Calculated properties

Formula; Theory; Remark; Result
a-Se0.82Te0.13P0.05; r2SCAN with HSE06's shift; "a learned potential made the glass; this method failed a lab check: Tauc gap, between like materials"; computed Tauc gap 1.19 eV
a-Si0.64B0.2Al0.16O1.82; r2SCAN with HSE06's shift; a learned potential made the glass; "computed Tauc gap 7.19 eV; refractive index at 633 nm 1.490"
amorphous boron silicon oxynitride (B0.5Si0.5O0.893N0.571); r2SCAN with HSE06's shift; a learned potential made the glass; "computed Tauc gap 4.99 eV; refractive index at 633 nm 1.635"
a-Hf0.48Sr0.22La0.2Ba0.1O1.58; r2SCAN with HSE06's shift; a learned potential made the glass; "computed Tauc gap 5.33 eV; refractive index at 633 nm 1.963"
a-Ta0.4Zr0.4Ge0.2O2.2; r2SCAN with HSE06's shift; a learned potential made the glass; "computed Tauc gap 4.95 eV; refractive index at 633 nm 2.059"
a-Hf0.5Zr0.26Nb0.24O2.12; r2SCAN with HSE06's shift; a learned potential made the glass; "computed Tauc gap 4.42 eV; refractive index at 633 nm 2.169"
amorphous Si68Y20B12 oxynitride with 60% N; r2SCAN with HSE06's shift; a learned potential made the glass; "computed Tauc gap 4.51 eV; refractive index at 633 nm 1.906"
amorphous Sb37Si20Ge13Te30; r2SCAN with HSE06's shift; "a learned potential made the glass; this method failed a lab check: Tauc gap, between like materials"; computed Tauc gap 0.460 eV
amorphous Ge50As20Te30; r2SCAN with HSE06's shift; "a learned potential made the glass; this method failed a lab check: Tauc gap, between like materials"; computed Tauc gap 0.341 eV
amorphous silicon boron oxynitride (Si0.78B0.22O0.756N0.756); r2SCAN with HSE06's shift; a learned potential made the glass; "computed Tauc gap 4.98 eV; refractive index at 633 nm 1.744"
a-Te0.49As0.21Ge0.15Se0.15; r2SCAN with HSE06's shift; "a learned potential made the glass; this method failed a lab check: Tauc gap, between like materials"; computed Tauc gap 0.875 eV
a-Si0.58B0.34Al0.08O1.79; r2SCAN with HSE06's shift; a learned potential made the glass; "computed Tauc gap 7.88 eV; refractive index at 633 nm 1.487"
a-Nb0.5La0.44Hf0.06O2.03; r2SCAN with HSE06's shift; a learned potential made the glass; "computed Tauc gap 4.64 eV; refractive index at 633 nm 2.122"
a-La0.88Ti0.12Ox; r2SCAN with HSE06's shift; a learned potential made the glass; "computed Tauc gap 4.66 eV; refractive index at 633 nm 2.103"
a-Se0.4Te0.35Ge0.25; r2SCAN with HSE06's shift; "a learned potential made the glass; this method failed a lab check: Tauc gap, between like materials"; computed Tauc gap 1.05 eV
amorphous Sb21Ge13Ag10Se56; r2SCAN with HSE06's shift; "a learned potential made the glass; this method failed a lab check: Tauc gap, between like materials"; computed Tauc gap 1.31 eV